Computed values

According to r2SCAN, Mg on Si's site next to interstitial C in 4H-SiC (space group P63mc) (on the quasi-cubic site of Si, net spin 0 μB at charge 0 and 1 μB at charge -1) has a mass-weighted displacement ΔQ between the charge states (0/-1) of 2.47 amu^½ Å and a largest displacement of an atom between the charge states (0/-1) of 0.52 Å.